Calculated properties

Y₂AuGe [Amm2] was studied in r²SCAN, where its surface energy for the energetically favored orientation and termination equals 1.18 J m⁻².

La2Pt3Si [Pmm2] was studied in r²SCAN+rVV10, where its surface energy for the energetically favored orientation and termination equals 1.24 J m⁻².

TlCa₂Pb₂Te₅ [I4/mmm] was studied in r²SCAN, where its surface energy for the energetically favored orientation and termination equals 0.19 J m⁻².

FeAl₂B₂ [P4/mbm] was studied in r²SCAN, where its surface energy for the energetically favored orientation and termination equals 1.55 J m⁻² and its work function ϕ of the energetically favoured termination of the easiest-to-form crystal face equals 4.33 eV.

ScCuIn2 [I4/mmm] was studied in r²SCAN, where its surface energy for the energetically favored orientation and termination equals 0.69 J m⁻² and its work function ϕ of the energetically favoured termination of the easiest-to-form crystal face equals 4.34 eV.

Within r²SCAN, Y₂Zr₂N₃ [R3̄m] is found to have a surface energy for the energetically favored orientation and termination of 1.19 J m⁻².

Within r²SCAN+rVV10, RhGeTe [Pbca] is found to have a surface energy for the energetically favored orientation and termination of 0.86 J m⁻².

Zr₅Sn₃C [P6₃/mcm] was studied in r²SCAN, where its surface energy for the energetically favored orientation and termination equals 1.41 J m⁻² and its work function ϕ of the energetically favoured termination of the easiest-to-form crystal face equals 4.28 eV.